crystal, space group, case, method, maximum atomic displacement in the host lattice [Å]
ordered W0.75Mo0.25S2, "P-6m2, No. 187", "neutral H interstitial defect, 48-site supercell", PBE+D3(BJ), 0.096
FeScO3, R32, "neutral O vacancy (next to 2 Fe), 40-atom cell", DFT-PBEsol, 0.153